DFT results

| formula | symmetry | case | observed | method | remark | result |
|---|---|---|---|---|---|---|
| ordered Ge₀.₇₅Si₀.₂₅C | Pm, #6 | - | - | r2SCAN+D3(BJ) | - | mean density of states in a window of roughly ±0.4 eV centred on E_F 0.210 states/eV per atom |
| AgCuIn₂Sn₂S₈ | Imm2, #44 | neutral Sn self-interstitial, 28-atom supercell, referenced to the pure elements | - | DFT-HSE06 | doubtful: it includes the strain energy of another functional's geometry | formation energy E_f 1.93 eV |
| LaAlSiO₅ | C2/c, #15 | - | - | HSE06+BSE | doubtful | exciton binding energy (lowest direct state) 1.550 eV; lowest bright exciton energy 5.625 eV; refractive index at 589 nm including excitonic effects 1.893 |
| HgTl₄S₂ | P1̄, #2 | - | - | MS-PBEl | - | direction-averaged hole mass m_h (harmonic mean) 0.380 mₑ |
| CaScHf₂N₄ | Imma, #74 | (110)-oriented surface, 6.9 Å slab | - | DFT-HSE06 | doubtful: it includes the strain energy of another functional's geometry | surface energy per unit area 1.31 J m⁻² |
| LaYBiTe | R3m, #160 | (112̄0)-oriented surface, 9.0 Å slab | - | DFT-HSE06 | - | mean density of states in a window of roughly ±0.2 eV centred on E_F 0.475 states/eV per atom |
| ordered Zr₀.₇₅Ti₀.₂₅Ni₂ | Immm, #71 | - | - | DFT-r2SCAN | doubtful: the cell and its end members may not have kept one structure | ΔH_mix relative to TiNi₂ (I4/mmm) and ZrNi₂ (I4/mmm) 10.77 meV atom⁻¹ |
| Ca3ZnO | R-3m | Al substituting for Zn, 1 in 7 | - | r2SCAN+rVV10 | - | mean density of states in a window of roughly ±0.4 eV centred on E_F 0.535 states/eV per atom |
| FeCo₂Ga | Fm3̄m, #225 | Hf on the Ga site, 12.5% Hf-doped | - | DFT-r2SCAN | - | mean density of states in a window of roughly ±0.4 eV centred on E_F 0.427 states/eV per atom; degree of spin polarisation around E_F -13.01 %; total magnetization of the cell 41.56 Bohr magnetons; maximum local spin moment 3.022 Bohr magnetons |
| CoPt₂Pd | R3̄m, #166 | - | - | DFT-HSE06 | - | calculated bandgap energy 0.00 eV |
| ordered In₀.₅Al₀.₅Sb | R3m, #160 | (112̄0)-oriented surface, 6.7 Å slab | - | DFT-PBEsol | - | EA 4.74 eV |
| β-GaS | - | Sc on the Ga site, sublattice concentration 1/16 | undoped GaS (P63/mmc): band gap = 2.5 eV | DFT (LDA) | - | calculated widest band gap in the vicinity of the Fermi level 1.249 eV; calculated energy gap between occupied and unoccupied states 1.249 eV |
| ordered CaMg₀.₅Zn₁.₅ | R3̄m, #166 | neutral Zn self-interstitial, periodic cell with 24 atoms | - | DFT-PBEsol | - | mean density of states in a window of roughly ±0.4 eV centred on E_F 0.518 states/eV per atom |
| RhBiS₂ | R3̄m, #166 | - | - | DFT-PBEsol | - | mean density of states in a window of roughly ±0.4 eV centred on E_F 0.257 states/eV per atom |
| Nb2WCo9 | R3m | neutral Nb vacancy (site 2 of 2), 36-atom cell | - | DFT-r2SCAN | - | average nearest-neighbor outward relaxation at the defect site -0.116 Å; maximum atomic displacement in the host lattice 0.137 Å |
| Fe₄PtNi | - | (110) thin film, ≈8-Å-thick layer with the outermost Fe substituted by Ru, indices in the ordered crystal's lattice basis | - | WC | - | net spin moment 0.93 μB/atom |
| ordered Ge₀.₇₅Si₀.₂₅ | Pm, #6 | neutral vacant Si site (site 3 of 4), in the silicon-rich limit, using a cell of 64 atoms | - | PET-OMAD-S (machine-learned potential) | - | formation energy E_f 1.92 eV |
| ordered Cs₀.₅K₀.₅Te₀.₅Se₀.₅ | P3m1, #156 | - | - | SevenNet-0 (machine-learned potential) | - | bulk modulus K 10 GPa |
| MnP-type IrSi | - | (010)-oriented surface, 4.9 Å slab | - | SevenNet-l3i5 (machine-learned potential) | - | surface energy per unit area 1.64 J m⁻² |
| Zr₂Zn₃ | Cmcm, #63 | - | - | DFT-r2SCAN | - | V/N 17.8 A^3/atom |
| Hf₃RuZn₂ | P4/mmm, #123 | (110)-oriented surface, 4.6 Å slab | - | DFT-r2SCAN | - | work function Φ 4.20 eV |
| Rb₂CaZn₂Se₄ | C2/m, #12 | (010)-oriented surface, 8.2 Å slab | - | BEEF-vdW | doubtful: it includes the strain energy of another functional's geometry | surface energy per unit area 0.51 J m⁻² |
| Hf3ZrN3 | R3m | (11-20) surface, 6.4 Å film | - | DFT-HSE06 | - | work function Φ 3.45 eV |
| Cu₂GeSe₃ | P31m, #157 | Bi on the Ge site, sublattice concentration 1/6 | - | rMS-RPBEl | - | mean density of states in a window of roughly ±0.4 eV centred on E_F 0.388 states/eV per atom |